DFT results

HSE06 run on monoclinic zirconia [#14], O-site N, on the O site with 3 Zr neighbours at a mean 2.09 Å, net spin 0 μB at charge +3 and 1 μB at charge +2, in a metastable form at charge +2 (remark: one charge is never the lowest (negative U); the spin is unsure; a lower electronic state was found; the carrier changes its orbital on the way; one vibration describes it poorly; the host also self-traps holes; such barriers missed their lab check, and real ones can be far lower) finished: height of the crossing point above the initial-state minimum in the configuration coordinate diagram, hole capture at q = +2 = 0.04 eV
r2SCAN run on alpha-alumina [#167], W in an interstitial position, net spin 1 μB at charge -1 and 0 μB at charge -2 (remark: one charge is never the lowest (negative U); such barriers missed their lab check, and real ones can be far lower) finished: classical electron capture barrier at charge -1 from the configuration coordinate diagram = 0.00 eV, activation barrier for capture of an electron at charge -1, Marcus model = 0.00 eV
HSE06 run on monoclinic hafnium oxide, Fe in an interstitial position, net spin 4 μB at charge +2 and 3 μB at charge +1 (remark: the host also self-traps holes; such barriers missed their lab check, and real ones can be far lower) finished: height of the crossing point above the initial-state minimum in the configuration coordinate diagram, hole capture at q = +1 = 1.69 eV, Marcus barrier height for hole trapping at the defect with charge +1 = 1.71 eV